[HSE] Ti₂In₅, film, in (100) orientation,, t ≈ 10 Å, outermost In atoms replaced with Cd (remark: doubtful): vacuum work function = 3.75 eV
[HSE] SnAu, film, in (110) orientation,, t ≈ 15 Å, outermost Sn atoms replaced with In: vacuum work function = 4.29 eV
[GGA-PBEsol] TaAs in P63/mmc, (10-10) surface, 17.3 Å film: vacuum work function = 4.46 eV
[r2SCAN+D3(BJ)-ATM] VCu2 in I4/mmm, (110) surface, 8.8 Å film: vacuum work function = 4.36 eV
[r²SCAN] Ge₄C, film, in (112̄0) orientation,, thickness ≈ 7 Å, indexed as {110} in the underlying cubic cell: vacuum work function = 4.75 eV
[HISS] AmP in Fm-3m, (110) surface, 11.9 Å film (remark: doubtful): vacuum work function = 3.31 eV
[SCAN+rVV10] InSbTe2 in R-3m, (10-10) surface, 5.1 Å film (remark: doubtful): vacuum work function = 4.45 eV
[r²SCAN] FeCo₂ in C2/m, (001) facet, 4.0-Å-thick slab: vacuum work function = 4.85 eV